First-principles data

hybrid DFT (HSE06) predicts that orthorhombic ordered Sc0.25In0.25Al0.5N (space group Cmmm) has a d_max from Al to its first coordination shell of 2.179 Å. hybrid DFT (HSE06) gives In3AlGaP2As3 (space group Pm) (-0.8% uniaxial strain along [001]) a d_max from Al to its first coordination shell of 2.506 Å and an average strain perpendicular to the loading direction of 0.245 %. DFT (r2SCAN) predicts that monoclinic TaNb2Ni2Al7 (space group Cm) (-1% biaxial strain in the (100) plane) has a d_max from Al to its first coordination shell of 3.010 Å and a lattice strain Δd/d_0 of the (100) planes of 0.525 %. DFT (r2SCAN) predicts that CoNi3Al4 (space group Pmmm) (-1% biaxial strain in the (100) plane) has a d_max from Al to its first coordination shell of 2.483 Å and a lattice strain Δd/d_0 of the (100) planes of 1.435 %.